Calculated properties

Crystal & Symmetry & Theory & C_abs/V of a small sphere in water (400–700 nm) [μm²/μm³] & C_abs/V of a small sphere in water (700–1350 nm) [μm²/μm³] \\
\hline
ZrCo₂Ge₂ & I4/mmm & r²SCAN & 13 & 7.1 \\
Co₈Ir & I4/mmm & r²SCAN & 13 & 3.9 \\